r²SCAN run on 2H-AlN, Be_{Al}–Ga_{Al} complex, net charge -1 e finished: Bader charge of N (one atom 3.2 Å from the defect's centre) = -2.41 e, Bader charge of Al (one atom 3.7 Å from the defect's centre) = 2.41 e, Bader charge of Al (mean over 2 atoms 4.3 Å from the defect's centre) = 2.41 e